With SevenNet-0 (machine-learned potential), we obtain for Pb4V3O10 (I4/mmm) a softest optical mode frequency at q = 0 (negative if unstable) of -50.54 cm⁻¹.
With MACE-MPA-0 (machine-learned potential), we obtain for calcium manganese oxide (Cmcm) a softest optical mode frequency at q = 0 (negative if unstable) of -69.29 cm⁻¹.
With MACE-MPA-0 (machine-learned potential), we obtain for Co2Pt2Ni3Al7 (P4/mmm) a softest optical mode frequency at q = 0 (negative if unstable) of 44.74 cm⁻¹.
Calculations on Pt3CuSi6 (R-3m) with MACE-MPA-0 (machine-learned potential) yield a softest optical mode frequency at q = 0 (negative if unstable) of 20.71 cm⁻¹.
Calculations on COS (R3m) (at 3 GPa) with r2SCAN+D3(BJ) yield a softest optical mode frequency at q = 0 (negative if unstable) of 157.4 cm⁻¹.
With MACE-MPA-0 (machine-learned potential), we obtain for Pd4Ag3Al (I4/mmm) a softest optical mode frequency at q = 0 (negative if unstable) of 81.68 cm⁻¹.
Calculations on Cu2Ga2S3Te (C2) with PBEsol yield a softest optical mode frequency at q = 0 (negative if unstable) of 68.65 cm⁻¹.
With CHGNet 0.3.0 (machine-learned potential), we obtain for MgCr2TaO6 (R3) a softest optical mode frequency at q = 0 (negative if unstable) of -81.51 cm⁻¹.
With GAM, we obtain for MoNi3 (P63/mmc) a softest optical mode frequency at q = 0 (negative if unstable) of 124.4 cm⁻¹.
Calculations on RaSrSTe (R3m) with PET-MAD-S 1.6+D3(BJ) (machine-learned potential) yield a softest optical mode frequency at q = 0 (negative if unstable) of 62.28 cm⁻¹.
Calculations on SrNa2S2 (I4/mmm) with PBEsol yield a softest optical mode frequency at q = 0 (negative if unstable) of 26.54 cm⁻¹, a mean electronic dielectric constant ε∞ of 4.833, a directionally averaged long-wavelength refractive index of 2.198 and a signed birefringence (nε − nω) of 0.073.
Calculations on Sc3Te2Se2 (C2/m) with PET-OMat-S (machine-learned potential) yield a softest optical mode frequency at q = 0 (negative if unstable) of 66.68 cm⁻¹.
Calculations on Ca3Mn2CoRu3Sb6 (F222) with MACE-MPA-0 (machine-learned potential) yield a softest optical mode frequency at q = 0 (negative if unstable) of 23.86 cm⁻¹.
Calculations on TaNbSe5 (C2/m) with MACE-MPA-0 (machine-learned potential) yield a softest optical mode frequency at q = 0 (negative if unstable) of -34.79 cm⁻¹.
With PET-OMAD-S (machine-learned potential), we obtain for ordered ScLiTe1.75Se0.25 (R3m) a softest optical mode frequency at q = 0 (negative if unstable) of 56.16 cm⁻¹.
With PET-OMAD-S (machine-learned potential), we obtain for Li3MgCd4 (P-4m2) a softest optical mode frequency at q = 0 (negative if unstable) of 37.38 cm⁻¹.